Computed values

r2SCAN molecular dynamics run on rearranged form of bare β-Si3N4(0001), recoil ejection of Si from the surface, kick along the outward normal to the Si atom, which has 3 Si-N bonds to the surface and lies 0.66 Å below the highest atom, 1.50 nm² cell at 0 K, one trajectory after a recoil of 17.81 eV, the departing fragment being the kicked atoms with any ligands that hung on them, less any that have broken away finished: height of the departing fragment above its starting position at 44.06 fs = 3.52 angstrom, height of the departing fragment above its starting position at 58.09 fs = 4.02 angstrom, height of the departing fragment above its starting position at 76.22 fs = 4.58 angstrom, height of the departing fragment above its starting position at 87.84 fs = 5.04 angstrom
r2SCAN+rVV10//rev-vdW-DF2 run on Al(CH3CH(CH2)CH3)Cl2* on Al/Ru-terminated RuAl(110) (remark: the same calculation in rev-vdW-DF2 missed its lab check on binding energies; the slab's lower magnetic state isn't used) finished: harmonic Gibbs free energy of adsorption at 10 Pa and 200 °C = -1.48 eV, harmonic Gibbs free energy of adsorption at 10 Pa and 300 °C = -1.19 eV, harmonic Gibbs free energy of adsorption at 10 Pa and 400 °C = -0.90 eV
LAK on r2SCAN geometries run on a-InGaZnO (In:Ga:Zn = 2:3:1), O atom (bonded to 3 In and 1 Zn at 1.95 to 2.21 Å), defect-free, melt-quenched sample 4 (remark: such values missed their lab check; a learned potential made the glass) finished: C_Q(¹⁷O) = -1.16 MHz
PBEsol ΔSCF on r2SCAN+rVV10 geometries run on hydroxylated hexagonal La2O3(0001), with 10.0 OH per nm², N atom (in C8H20N2OTa; bonded to 2 C and Ta) of the adsorbed product of the step O-Ta(NtBu)(NEt2)2* + H2O → O-Ta(NtBu)(NEt2)(OH)* + HNEt2 (earlier: Ta(NtBu)(NEt2)3 binds at O-H and loses NEt2 as HNEt2), coverage 0.83 per nm² (remark: its lab check passed, but had no case like this; one of several forms of this termination; the surface is metastable, as it has a lower form; the product may have lower forms; a little less sure, as it converged slowly) finished: N 1s core ionization energy (relative to the vacuum level of the surface with no adsorbate, calibrated using one experimental peak) = 401.53 eV
HSE run on monoclinic ZrO2 (P21/c), interstitial C, net spin 0 μB at charge +4 and 1 μB at charge +3, in a metastable form at charge +4 (remark: one charge is never the lowest (negative U); other motions may carry the capture; such barriers missed their lab check, and real ones can be far lower) finished: Marcus barrier for electron capture in charge state +4 = 0.02 eV
PBEsol ΔSCF on r2SCAN+rVV10 geometries run on bare NiSi(010), in the setting Pnma, whose b is the shortest axis, surface Ni atom (bonded to 4 Si, and to N of the adsorbate; 0.3 Å above the adsorbate-free surface's top heavy atom) beside reacted Ta(NMe2)5 (split into C8H24N4Ta (on Ni and Si) and C2H6N (on Ni and Si)), coverage 0.44 per nm² (remark: its lab check passed, but had no case like this; the thin slab distorts; the surface is metastable, as it has a lower form; its calibration, in a metal, may not carry over; other products may be lower) finished: Ni 2p3/2 binding energy (referenced to the Fermi level, calibrated to one measured line) = 852.80 eV
LAK on r2SCAN geometries run on Zn2SnO4 (P4122) with Hf on 3.12% of the Zn sites (7.7×10²⁰ cm⁻³), periodic array of neutral dopants, site beside 6 O, at the undoped r2SCAN lattice, no spin-orbit coupling (remark: not checked against measurements) finished: band velocity at the Fermi surface normalized to the undoped band's (corrected for the dopant array's band folding) = 0.98, spectral weight of the unfolded band at the Fermi surface = 99 %, contribution of hafnium orbitals to the band on the Fermi surface (FS) = 0.6 %, percentage contribution of the replaced atom to the undoped band at the Fermi level = 0.6 %
r²SCAN run on amorphous In-Ga-Zn oxide (In:Ga:Zn = 1:4:1), O atom (bonded to 1 In, 1 Ga and 1 Zn; 3.63 Å from the defect) at an O vacancy holding one H (charge +1; as H on metal; the missing O was bonded to 1 In, 1 Ga and 2 Zn; nearest metals Zn at 1.9 Å, Zn at 1.9 Å, In at 2.2 Å, Ga at 2.5 Å and Ga at 3.6 Å) (remark: such values missed their lab check; a learned potential made the glass) finished: C_Q(¹⁷O) = 5.55 MHz, ηQ = 0.27
HSE run on a-InGaZnO (In:Ga:Zn = 1:1:2), O vacancy (charge +1; the missing O was bonded to 2 In and 2 Zn; nearest metals Zn at 1.9 Å, In at 2.0 Å, In at 2.5 Å, Zn at 3.0 Å and Ga at 3.4 Å) (remark: not checked against measurements; a learned potential made the glass) finished: excess energy over the mean of the next higher and next lower charge states (positive means never the ground state) = 0.64 eV
transition-state theory on HSE06-D3(BJ)//r2SCAN+rVV10 run on LaF3 (0001) surface, ligand transfer F* + Zn(CH3)2 → CH3* + ZnF(CH3), which hands CH3 to a top La atom (originally bonded to 9 F), 1.33 nm² supercell (remark: r2SCAN+rVV10 missed its lab check on barriers; a lower path may exist; the products lie above the transition state) finished: log10 of the reaction rate per free site (s⁻¹) from the gas at 1 Torr and 150 °C = -13.1, log10 of the reaction rate per free site (s⁻¹) from the gas at 1 Torr and 250 °C = -10.3, log10 of the reaction rate per free site (s⁻¹) from the gas at 1 Torr and 350 °C = -8.4, log10 of the rate coefficient in s⁻¹ for crossing the activation barrier from the adsorbed state, 150 °C = -9.4, log10 of the rate coefficient in s⁻¹ for crossing the activation barrier from the adsorbed state, 250 °C = -5.1, log10 of the rate coefficient in s⁻¹ for crossing the activation barrier from the adsorbed state, 350 °C = -2.1
HSE06 on r2SCAN+rVV10 geometries run on Sn-substituted Pbca Hf0.5Zr0.5O2 (antipolar orthorhombic), Sn/(all cations) = 6.25%, lattice-matched to the polar phase's (111) plane under 0% biaxial strain, own minimum-energy orientation, cation disorder from a single Hf15Zr15Sn2O64 SQS (remark: not checked against measurements) finished: calculated Eg (counting any defect levels) = 5.4 eV
r2SCAN ΔSCF run on Si2N2O (Cmc21), N-N pair (NO–NO), charge +2, atom: Si with 4 N at 1.68 to 1.95 Å, 1.9 Å from the defect (remark: such values missed their lab check; the frozen core may make Si's shifts 10 to 20% too large) finished: initial-state contribution to the Si 2p core-level shift relative to the perfect crystal = 1.76 eV
r2SCAN with a full core hole run on amorphous Ga-Zn oxide (Ga:Zn = 5:1), O atom (neighbours Ga at 1.94 Å (which has 3 O), Zn at 2.01 Å (4 O), Ga at 2.03 Å (4 O), Ga at 2.05 Å (5 O); 2.3 Å from the defect) at an O vacancy (charge 0; the missing O was bonded to 3 Ga; nearest metals Ga at 1.5 Å, Ga at 1.6 Å, Ga at 2.1 Å, Ga at 3.6 Å and Ga at 3.7 Å), 1 eV broadening, energy scale calibrated to ZnO's measured peak (remark: such values missed their lab check; a learned potential made the glass) finished: leading-edge position of the O K-edge XAS at σ_abs = 0.25 Mb = 532.23 eV, O K-edge absorption centroid position in the 528–548 eV window = 538.93 eV, oxygen K-edge absorption peak energy (1st of 5 peaks) = 535.0 eV, absorption peak position E_peak at the O K edge (peak 2 of 5) = 537.4 eV, E_peak (O K-edge absorption, peak 3 of 5) = 539.8 eV, X-ray absorption peak energy Ep (O K edge, 4th of 5 peaks) = 542.0 eV
HSE06 on r2SCAN geometries run on thallium-doped 4H-SiC (P6_3mc) containing 3.0×10²¹ cm⁻³ of substitutional Tl_C (6.25% of that sublattice), ordered array of neutral impurities on hexagonal (h) sites, 4 nearest-neighbor Si, pure host's r2SCAN lattice, local symmetry 3m, spin-orbit coupling neglected (remark: not checked against measurements; the structure may be peculiar to so small a cell; another form is close in energy, and other methods may prefer it) finished: doped-to-pristine valence band velocity ratio with band folding removed, at the level reached by one hole per dopant = 0.73, retained unfolding weight (valence band, at the level for 1 hole per dopant) = 64 %, percentage of valence-band character on Tl at the hole Fermi level for one hole per dopant = 0.3 %, undoped-host share of the valence band on the replaced atom at the Fermi level for one hole per dopant = 4.6 %
HISS run on V_O near the SiO2/GaN interface on the polar faces of GaN, 1.1 Å into the amorphous SiO2 from interface 2, the N face, (000-1), of GaN against SiO2, total charge 0, reaction: Si-Si + a free H atom → Si• + H-Si, or a bridge of H (remark: one path at one site in one model; not checked against measurements) finished: forward activation energy = 0.95 eV, barrier height for the reverse reaction = 2.05 eV, reaction energy = -1.10 eV
RPBE//r2SCAN+rVV10 run on InF3(01-12), reaction In(acnac)3* → In vacancy + In(acnac)3(g) (acnac = 4-iminopent-2-en-2-olate) at a top In atom (originally bonded to 6 F), 1.17 nm² cell (remark: not checked against measurements; a state may be metastable; crowded by its periodic images) finished: E_des of the etch product = -0.37 eV